Simulation summary

With r²SCAN, we obtain for Ca2EuB6 (P6/mmm) a cell volume per atom of 12 A^3/atom.

Calculations on the sodium calcium copper fluoride Na₂CaCuF₇ (Imma, No. 74) with r²SCAN yield a cell volume per atom of 13 A^3/atom.

With r²SCAN, we obtain for Si2O3Br2 (P-4) a cell volume per atom of 29 A^3/atom.

Calculations on YIrB (I41md) with r²SCAN yield a cell volume per atom of 16 A^3/atom.